Simulation summary

clean RuAl(110), surface Al atom (bonded to 6 Ru and 4 Al, and to Si of the adsorbate; 0.1 Å above the adsorbate-free surface's top heavy atom) beside intact adsorbed SiI4, areal coverage of 1.00 per square nanometer by PBEsol ΔSCF on r2SCAN+rVV10 geometries (remark: its lab check passed, but had no case like this; its calibration, in a metal, may not carry over; at best metastable, as a reacted form is lower) => BE(Al 2p3/2) relative to the Fermi edge with single-line experimental calibration 71.98 eV
clean NiAl(110), surface Al atom (bonded to 6 Ni and 4 Al, and to Cl of the adsorbate; 0.1 Å above the adsorbate-free surface's top heavy atom; one of 3 alike) beside reacted GeCl4 (split into Cl3Ge (on Al and Ni) and Cl (on Al and Ni)), areal coverage of 1.08 per square nanometer by r2SCAN ΔSCF on r2SCAN+rVV10 geometries (remark: its lab check passed, but had no case like this; its calibration, in a metal, may not carry over; other products may be lower) => BE(Al 2p3/2) relative to the Fermi edge with single-line experimental calibration 72.82 eV
bare alpha-Al2O3 (0001), surface Al atom (bonded to 3 O, and to O of the adsorbate; 0.3 Å above the adsorbate-free surface's top heavy atom) beside intact adsorbed H2O2, areal coverage of 0.73 per square nanometer by r2SCAN ΔSCF on r2SCAN+rVV10 geometries (remark: its calibration, in a metal, may not carry over) => Al 2p3/2 core-level binding energy (CLBE, from the surface's pre-adsorption vacuum level, aligned to one measured peak) 78.84 eV
bare Al(111), surface Al atom (bonded to 6 Al, and to Br of the adsorbate; 0.3 Å above the adsorbate-free surface's top heavy atom) beside reacted HBr (split into Br (on Al) and H (on Al)), coverage 0.91 per nm² by r2SCAN ΔSCF on r2SCAN+rVV10 geometries (remark: its lab check passed, but had no case like this; other products may be lower) => BE(Al 2p3/2) relative to the Fermi edge with single-line experimental calibration 72.97 eV, Al 2p3/2 core-level shift with respect to the substrate line 0.32 eV, ΔBE_initial(Al 2p3/2) vs. substrate peak 0.28 eV, screening component of the substrate-referenced aluminum 2p3/2 binding-energy shift 0.04 eV
α-cristobalite SiO2(101) with 4.9 single silanols per nm², Al atom (in C9H23Al2O2; bonded to 2 O and C, and to O of the surface) of the adsorbed product of the step O-SiMe3* + [AlMe2(OiPr)]2 → O-Al2Me3(OiPr)2* + SiMe4 (earlier: SiMe3(NMe2) binds at O-H and loses NMe2 as HNMe2), coverage 0.61 per nm² by HSE06 ΔSCF on r2SCAN+rVV10 geometries (remark: its lab check passed, but had no case like this; its calibration, in a metal, may not carry over; the product may have lower forms) => Al 2p3/2 core-level binding energy (CLBE, from the surface's pre-adsorption vacuum level, aligned to one measured peak) 79.47 eV
clean AlN(10-10), surface Al atom (bonded to 3 N, and to O of the adsorbate; level with the adsorbate-free surface's top heavy atom) beside intact adsorbed MoO2Cl2, areal coverage of 1.08 per square nanometer by r2SCAN ΔSCF on r2SCAN+rVV10 geometries (remark: its lab check passed, but had no case like this; partly dissociated, with a bond stretched by over 18%; its calibration, in a metal, may not carry over; at best metastable, as a reacted form is lower) => Al 2p3/2 core-level binding energy (CLBE, from the surface's pre-adsorption vacuum level, aligned to one measured peak) 77.85 eV
hydroxylated MgO(111) (13.1 bridging OH/nm²), Al atom (bonded to 2 C and Cl, and to O of the surface) of intact adsorbed AlMe2Cl, areal coverage of 1.09 per square nanometer by HSE06 ΔSCF on r2SCAN+rVV10 geometries (remark: its lab check passed, but had no case like this; its calibration, in a metal, may not carry over) => Al 2p3/2 core-level binding energy (CLBE, from the surface's pre-adsorption vacuum level, aligned to one measured peak) 76.41 eV
clean Si(100)-p(2×2) with buckled dimers, Al atom (in C4H10Al; bonded to 2 C, and to 2 Si of the surface) of reacted AlEt3 (split into C4H10Al (on Si) and C2H5 (on Si)), areal coverage of 0.85 per square nanometer by r2SCAN ΔSCF on r2SCAN+rVV10 geometries (remark: its lab check passed, but had no case like this; its calibration, in a metal, may not carry over; other products may be lower) => Al 2p3/2 core-level binding energy (CLBE, from the surface's pre-adsorption vacuum level, aligned to one measured peak) 77.15 eV
adsorbate-free (111) surface of CoSi2 with Si/Co/Si as its top three atomic layers, Al atom (in CH3Al; bonded to C, and to 3 Si and 3 Co of the surface) of reacted AlMe3 (split into CH3Al (on Co and Si) and 2 × CH3 (on Si)), areal coverage of 0.91 per square nanometer by RPBE ΔSCF on r2SCAN+rVV10 geometries (remark: its lab check passed, but had no case like this; its calibration, in a metal, may not carry over; other products may be lower) => BE(Al 2p3/2) relative to the Fermi edge with single-line experimental calibration 72.65 eV